Simulation summary

Compound, Symmetry, System, Method, Remark, Result
amorphous In-Ga-Zn-O (In:Ga:Zn = 1:1:4), -, "Zn atom (bonded to 4 O and 1 H; to 4 O without the defect; 1.79 Å from the defect) at an O vacancy with one H 4.2 Å away (charge -1; as H on metal; the missing O was bonded to 1 In and 3 Zn; the metals nearest to the vacant site are Ga at 1.5 Å, In at 1.8 Å, Zn at 2.5 Å, Zn at 2.6 Å and Zn at 3.3 Å)", r2SCAN meta-GGA, "not checked against measurements; a learned potential made the glass; metals trap two of the electrons, and in HSE06 such forms are almost never as stable as charge +1; without the cell's charged background, about 0.2 eV higher per unit of positive charge; with the core hole its sign may differ", "ΔE_B(Zn 1s, initial state) with respect to the pristine-film Zn average -0.04 eV; initial-state ΔBE(Zn 1s) vs. the same atom without the defect 0.23 eV"
sinoite (Si2N2O), -, "Mn_Si center, charge +1, spin 1, about C1 symmetry, nucleus: N with 1 Mn at 1.76 Å and 2 Si at 1.76 Å, 1.76 Å from the atom with the most spin, the lower in isotropic coupling's size of 2 such", r2SCAN on HSE06 geometries, in a test radical the isotropic part was over 25% off the all-electron value, a_iso(¹⁴N) -0.78 MHz; ¹⁴N dipolar HFCC A_dip (A∥ = A_iso + 2A_dip) -1.99 MHz
a-GaZnO (Ga:Zn = 1:2), -, "O atom (neighbours Ga at 1.82 Å (which has 4 O), Ga at 1.84 Å (4 O), Zn at 1.96 Å (3 O); 2.49 Å from the defect) at an O vacancy with one H 2.9 Å away (charge 0; as H on metal; the missing O was bonded to 1 Ga and 3 Zn; the metals nearest to the vacant site are Zn at 1.7 Å, Zn at 1.9 Å, Ga at 3.4 Å, Zn at 3.4 Å and Ga at 3.6 Å)", LAK on r2SCAN geometries, a learned potential made the glass; this form is never the stable one in HSE06, atomic s spin population ρ_s in the PAW sphere 0.005 electrons; atomic p spin population (PAW sphere) 0.030 electrons
stepped H-terminated 4H-SiC(0001) surface with bilayer-high steps, -, "reaction SiH4(g) + H* → SiH3* + H2(g) (exchange with a surface group; the molecule's Si atom gives one of its own H atoms to the leaving group, and takes the surface's) at a surface C atom at a step's edge, in-plane supercell area 2.62 nm²", ωB97M-V//r2SCAN+rVV10 with a CCSD(T) cluster correction, not checked against measurements; a higher saddle may lie on the way; the saddle covers only a later part of the step; the saddle covers only part of the step, reverse activation energy from the adsorbed products 2.87 eV
"(Mg, Ti)-codoped w-Al0.75Sc0.25N with Mg on 8.33% and Ti on 8.33% of cation sites", -, "fully relaxed, one Al28Sc12Ti4Mg4N48 SQS, lowest unconstrained polarization switching pathway found for 48 f.u.", HSE06 on r2SCAN+rVV10 geometries, -, calculated energy band gap (at the transition state) 2.36 eV
oxygen interstitial close to the amorphous Al2O3/amorphous InGaZnO4 interface, -, "0.5 Å past interface 2 into the amorphous InGaZnO4, for q = +2 bound to 1 O + 1 Zn, for q = -2 bound to 1 Al + 2 In + 1 Zn", HSE06 hybrid DFT, one site in one model, "total spin moment in charge state +2 0.00 μB; shortest interatomic distance from the O atom to a bonded neighbor, O, charge state +2 1.377 angstrom; IAO atomic charge of O for the defect in charge state +2 -0.49 e"
"fluorinated monoclinic HfO2(-111), with 18.3 F per nm²", -, "etch step *HfF4 + *O + HF(g) + HF(g) → *HfF4-F + *O-H + HF(g) (HF splitting its H-F bond over HfF4 and O, with a second HF as the proton's relay), at a site where one Hf atom starts bonded to O at 1.96, O at 1.98, O at 2.22, F at 2.01, F at 2.05, F at 2.14, F at 2.34 Å, 1.31 nm² cell", r2SCAN+rVV10, "not checked against measurements; the surface is metastable, as it has a lower form", "initial-state coadsorption energy E_coads for both molecules (negative values indicate binding) -1.37 eV; net reaction energy including product desorption, relative to the separated reactants 0.43 eV"
N1 V1, P-6m2, "silver impurity atoms dissolved, element-rich limits at μ_i = μ_i(pure element) or where a vacancy formation energy reaches zero, other compounds neglected", r2SCAN meta-GGA, not checked against measurements; this route is in doubt, "activation energy for interstitial diffusion at equilibrium under V-rich conditions, referenced to the most stable site 9.57 eV; activation energy for interstitial diffusion at equilibrium under N-rich conditions, referenced to the most stable site 12.28 eV"
Ru(10-11) with one top-layer Ru atom replaced by Co, -, -, r2SCAN+rVV10 on rescaled rev-vdW-DF2 geometries, the same calculation in rev-vdW-DF2 missed its lab check on pure metals, E_f(Co_Ru) referenced to solid Ru and FM bulk Co 0.09 eV
Co(tmeda)Cl2 adsorbed on Si-terminated CoSi2(111) precovered with 5.4 CH3 per nm², -, "1.49 nm² cell, tmeda: tetramethylethylenediamine", optB88-vdW//rev-vdW-DF2, the same calculation in rev-vdW-DF2 missed its lab check on clean surfaces; the surface itself rearranges, adsorbate binding energy (negative = attractive) -2.27 eV
near-interface V_C for SiO2 on polar-face 4H-SiC (model 3), -, "site bound to 4 Si in 4H-SiC, 6.4 Å from interface 1, where its (0001) silicon face meets SiO2", TASK, one site in one model; the same calculation in HSE06 missed its lab check, "spacing of the (q/q−1) and (q+1/q) charge transition levels, U_eff = ε(q/q−1) − ε(q+1/q), at q = +1 0.05 eV; spacing of the (q/q−1) and (q+1/q) charge transition levels, U_eff = ε(q/q−1) − ε(q+1/q), at q = 0 1.20 eV; spacing of the (q/q−1) and (q+1/q) charge transition levels, U_eff = ε(q/q−1) − ε(q+1/q), at q = -1 -0.16 eV"
alpha-GaN, -, "Ru_Ga center, charge 0, spin 1/2, about Cs symmetry, nucleus: N with 3 Ga at 1.91 to 1.95 Å and 1 Ru at 2.03 Å, 2.03 Å from the atom with the most spin, mean of 2 alike", r2SCAN on HSE06 geometries, -, ¹⁴N NQCC -0.57 MHz; net spin within the atom's Voronoi cell 0.072 electrons
reaction Pt(CH3)2(CO)2(g) + Si2H6(g) → Pt(SiH3)(CH3)(CO)2(g) + SiH3CH3(g), -, -, CCSD(T)//ωB97X-D3(BJ), "not checked against measurements; a far lower saddle may exist; its basis overbinds saddles with such heavy atoms, so the barrier is probably too low", H(TS) − ΣH(isolated starting reactants) at 298 K for step 1 of 2 on the singlet path 86.8 kJ/mol
amorphous SiO2 with a surface fluorine density of 4.1 nm⁻², -, "O atom (bonded to C and Hf, and to Si of the surface) of intact adsorbed Hf(MeCp)2Me(OMe), coverage 0.69 × 10¹⁴ cm⁻²", r2SCAN on r2SCAN+rVV10 geometries, "one small patch, and a learned potential made the glass; the surface is metastable, as it has a lower form; partly dissociated, with a bond stretched by over 18%", "Bader charge on O in the ground state -1.36 e; Q_Bader of O (final state, incl. core-hole charge) -0.79 e; ΔN_Bader of the adsorbate (core-hole state minus ground state, overestimates charge transfer) 0.14"
diamond cubic Si, Fd-3m, "In on Si's site next to Zn on Si's site, net spin 1 μB at charge 0 and 0 μB at charge -1", DD-r2SCAN, depends on the cell's size; such values missed their lab check, "E_em^vert (e⁻ capture, initial q = 0) 0.86 eV; vertical photoionisation energy for electron release from charge state -1 0.92 eV; vertical PL energy, valence band hole captured by the defect at q = -1 0.23 eV; E_abs for hole photoemission to the valence band from q = 0 (vertical) 0.29 eV"
"Co(CO)4* → Co(CO)3* + CO* on the (100) face of CoSi, Co/Si-terminated, with 3.4 CO nm⁻² preadsorbed", -, slab cell with a surface area of 1.17 nm², RPBE//rev-vdW-DF2, "it may split as it lands; only an estimate, as no saddle converged; the top lies below the separated reactants or products", forward activation barrier from the adsorbed reactant -0.10 eV
an extra Cl atom in amorphous Ta4N, -, mean over cells, r2SCAN on a learned potential's geometries, a learned potential made the glass, mean jump distance along the easiest infinite diffusion path 1.6 angstrom
MgAl2O4 spinel, Fd-3m, Cd on Al's site, HSE06 hybrid DFT, a lower state may be missing; not checked against measurements, FWHM at 300 K of the luminescence from electron capture by a centre of charge 0 0.67 eV
Si2 Ti1, Cmcm, "freestanding nanowire (growth direction [001], diameter 0.45 nm), 4 atoms per unit cell, composition TiSi3", r2SCAN meta-GGA, "not checked against measurements; partly reconstructed from the ideal cut; magnetic here, unlike the bulk, perhaps spuriously", "per-atom excess energy E_exc vs. bulk (0 K, extra atoms vs. diamond Si) 1.712 eV atom⁻¹; 0 K surface excess energy per nominal area with a diamond-cubic silicon reservoir for off-stoichiometric atoms 2.18 J m-2"
Co(0001) (clean surface), -, "ordered monolayer of the phosphonic acid C7H9O3P (R-PO(OH)2 → RPO3H* + ½ H2, R = benzyl), surface density 3.81 molecules per nm², 2 in each cell", r2SCAN+rVV10 on rev-vdW-DF2 geometries, this kind of calculation missed its lab check; such changes were mostly too negative, work function shift relative to the uncoated surface -1.89 eV
oxygen vacancy near the a-SiO2/β-Ga2O3(-201) interface, -, "1.0 Å into the β-Ga2O3 from interface 1, at a site bonded to 3 Ga + 1 Si", r2SCAN meta-GGA, one site in one model; not converged with the cell's size; the same calculation in HSE06 missed its lab check, "spacing of the (q/q−1) and (q+1/q) charge transition levels, U_eff = ε(q/q−1) − ε(q+1/q), at q = +1 -0.48 eV"
an O vacancy with added 2 H near the interface of amorphous HfO2 on monolayer WS2, -, 1.1 Å into the amorphous HfO2 from interface 1, r2SCAN+rVV10, one site in one model; one charge is only metastable; the passivant doesn't stay bonded at the defect; the defect moves or rebonds away from this site; the same calculation in HSE06 missed its lab check, +4/+3 transition energy above the valence-band top of single-layer WS2 2.72 eV
clean GaAs(001)-c(4×4)β surface, -, "reaction AsH2C(CH3)3(g) → AsHC(CH3)3* + H* (dissociative adsorption) at the two atoms of one dimer (bare As and bare As), dimer located midway along its block, lateral cell area 1.28 nm²", RPBE//r2SCAN+rVV10, r2SCAN+rVV10 missed its lab check on barriers; other bonds change too, "E_a,rev 0.60 eV"
RhSi, Pnma, "Ru migration by the interstitial mechanism, axes b < a < c", PBEsol on r2SCAN geometries, not checked against measurements, "migration energy along [010] 1.32 eV; migration energy in the (001) plane 2.58 eV; activation energy for migration in three dimensions 2.62 eV; transition-state solution energy of Ru, highest saddle, vs. elemental bulk Ru 4.51 eV; energy of the true interstitial relative to the lowest-energy configuration, in which it occupies a host site 0.36 eV; diffusion barrier between interstitial sites, excluding paths that rest on a host atom's site 2.01 eV"
wurtzite AlN, P63mc, "Al on N's site, charge +4, atom: Al with 4 N at 2.05 to 2.14 Å and 5 Al at 2.45 to 2.49 Å, part of the defect", r2SCAN ΔSCF, "such values missed their lab check, which had only other elements; metastable, as the same atoms form a lower defect", "Al 2p BE shift vs. pristine crystal 3.14 eV; Al 2p BE shift due to initial-state effects, relative to the perfect lattice 3.82 eV; final-state contribution to the Al 2p core-level shift relative to the perfect crystal -0.68 eV"
Si-N bond breaking in silicon nitride (modeled by the cluster Si(NH2)(OH)2-NHSiH3) by an aqueous etchant of HF plus H3PO4, -, "associative reaction path, 1 M etchant as a preformed complex, 3 added explicit waters", LC-ωPBE-D3(BJ)/SMD//B3LYP-D4, "this method missed its lab check; no saddle was found, so a constrained structure stands in for it", "relative free energy of TS6 (Si-N scission, 25 °C, isolated reactants = 0) -31.0 kJ/mol"
InGaZnO4 in the amorphous phase, -, "O atom (bonded to 2 In and 1 Ga; 3.54 Å from the defect) at an O vacancy holding one H (charge -1; as H on metal; the missing O was bonded to 2 Ga and 1 Zn; nearest metals Ga at 1.4 Å, Zn at 1.9 Å, Ga at 2.3 Å, Ga at 3.0 Å and Zn at 3.4 Å)", r2SCAN meta-GGA, "such values missed their lab check; a learned potential made the glass; it may ionize in a larger cell; metals trap two of the electrons, and in HSE06 such forms are almost never as stable as charge +1", ¹⁷O QCC (C_Q) 4.49 MHz; EFG asymmetry parameter η 0.19
Ni(CO)4 on Ni/Si-terminated NiSi(111) with 7.8 preadsorbed Ni atoms/nm², -, slab cell with a surface area of 1.16 nm², rev-vdW-DF2, an adsorbed state may be short-lived; it may split as it lands, "d_min(Ni_ads-Ni_surf) 2.52 angstrom; shortest C-Ni distance (adsorbate C, surface Ni) 1.86 angstrom; shortest O-Ni distance (adsorbate O, surface Ni) 2.10 angstrom; maximum Ni-C bond length within the adsorbate 1.96 angstrom; maximum C-O bond length within the adsorbate 1.20 angstrom"
Al2 O3, -, "primary knock-on aluminum atom, structure: corundum, PKA coordination: 6 O, cell: 190 atoms, temperature: 0 K, recoil angle to [000-1]: ~3°, angle from head-on to a bonded neighbor: 61°, impact parameter: 0.2 Å (Al atom 3.8 Å ahead)", r2SCAN molecular dynamics, -, maximum excursion d_max of the primary knock-on atom (PKA) following a recoil of 14.3 eV 2.29 angstrom; maximum excursion d_max of the primary knock-on atom (PKA) following a recoil of 15.7 eV 2.34 angstrom; maximum excursion d_max of the primary knock-on atom (PKA) following a recoil of 17.2 eV 2.38 angstrom; maximum excursion d_max of the primary knock-on atom (PKA) following a recoil of 20.6 eV 2.47 angstrom; maximum excursion d_max of the primary knock-on atom (PKA) following a recoil of 24.8 eV 2.57 angstrom; maximum excursion d_max of the primary knock-on atom (PKA) following a recoil of 29.7 eV 2.67 angstrom
oxidative addition Ir(CH2CHCH2)(CO)3(g) + CH4(g) → IrH(CH2CHCH2)(CH3)(CO)3(g), -, -, ωB97M-V//ωB97X-D3(BJ), this method missed its lab check on transition metals' reaction enthalpies, H(products) − H(reactants) at 298 K 64.0 kJ/mol; ΔG_r at 1 bar and 100 °C 111.3 kJ/mol; ΔG_r at 1 bar and 200 °C 124.1 kJ/mol; ΔG_r at 1 bar and 300 °C 136.8 kJ/mol; ΔG_r at 1 bar and 400 °C 149.3 kJ/mol
bare monoclinic ZrO2(-111), -, "ordered monolayer of the carboxylic acid C12H25NO2 (R-COOH → RCOO* + H*, R = 11-aminoundecyl, H* on a surface anion), 4.51 molecules per nm², 2 per cell", rev-vdW-DF2, this kind of calculation missed its lab check; such changes were mostly too negative, coating-induced work function change Δφ from the vacuum level shift under flat-band conditions -1.94 eV
SiH2Cl2* → SiH2Cl* + Cl* on Si-terminated NiSi2(111) with 8.7 Cl nm⁻² preadsorbed, -, slab cell with a surface area of 1.15 nm², harmonic transition-state theory on RPBE//rev-vdW-DF2, "the surface itself rearranges; the barrier may be too high, as the path starts above the reactants' lowest state; the layer rearranges into a higher form than its reference, and a lower one may exist; the reactant is unbound in this method, so this means little", log₁₀ of the forward rate constant k_f (s⁻¹) at 200 °C -36.7; log₁₀ of the forward rate constant k_f (s⁻¹) at 300 °C -28.4; log₁₀ of the forward rate constant k_f (s⁻¹) at 400 °C -22.5